DFT results

The (010) surface of Cd5S3Se2 in Cm (8.5 Å film) was studied in PBE, where its mean distance to the nearest neighbour equals 2.534 Å, its distance between the film's outermost nuclei equals 6.995 Å and its shortest distance between two atoms equals 2.487 Å.

ZrMoS3Te in P3m1 was studied in PBE+D3(BJ), where its energy of formation equals -1.01 eV per atom.

FeCoNi in No. 10 was studied in MACE-MPA-0 (machine-learned potential), where its volume equals 11.4 Å³ per atom.

Within HSE06@PBE, KAlF4 in No. 119 is found to have a theoretical widest gap near the Fermi level of 8.636 eV and a theoretical gap between filled and empty levels of 8.636 eV.

A neutral N vacancy (VN) (site 1 of 2) in Ta6CN2 in No. 149 (27-atom cell, μi = μi(pure element)) was studied in revTPSS (remark: doubtful: it includes the strain energy of another functional's geometry), where its defect formation energy equals 3.77 eV.

Within PBE+D3(BJ), a sheet of Bi2Te3 in No. 166 (number of layers: 2) is found to have a cleavage energy of 0.47 J/m².

The (100) surface plane of CeNi2GaAs in No. 107 (film 6.1 angstroms in thickness) was studied in PBEsol, where its work function equals 3.91 eV.

Within r2SCAN+rVV10, Pb2TeS in No. 123 is found to have a volume of 30.6 Å³ per atom.

Within PBE, the (010) surface of SnSiO4 in Cmmm (12.9 Å film) is found to have a theoretical band gap of 1.55 eV.

The (11-20) surface plane of trigonal BaSi2 (film 12.2 angstroms in thickness) was studied in PBE, where its work function equals 2.99 eV.

Experimentally, MgGeO3 (Pnma) has a bulk modulus of 229 GPa (perovskite). Within SevenNet-0 (machine-learned potential), orthorhombic perovskite MgGeO3 is found to have a bulk modulus of 186 GPa.

Within PBEsol, a neutral O vacancy (VO) (site 3 of 3) in MgZn2O3 in No. 4 (cell size N_atoms = 24) is found to have a mean outward shift of the defect site's first shell of neighbours of -0.183 Å and a largest shift of a host atom of 0.226 Å.

Within MACE-MPA-0 (machine-learned potential), N-site H (HN) (next to 3 Hf and 3 Zr) in HfZr2CN2 in No. 156 (1-in-8 replacement) is found to have a substitution energy of 2.75 eV.

A neutral Ge-on-Sn antisite (site 1 of 2) in Sn2GeSiO8 in Pmmm (24-atom cell) was studied in HSE06@PBE, where its theoretical widest gap near the Fermi level equals 2.519 eV and its theoretical gap between filled and empty levels equals 2.519 eV.

Within r2SCAN, Ni-site Pt (PtNi) in CoNiSi4 in No. 123 (1-in-4 replacement) is found to have a density of states within about 0.4 eV of the Fermi level of 0.182 states/eV per atom.

A neutral C interstitial in L12 PdAu3 in Pm-3m (32-atom cell, Pd-rich) was studied in SevenNet-l3i5 (machine-learned potential), where its defect formation energy equals 3.35 eV.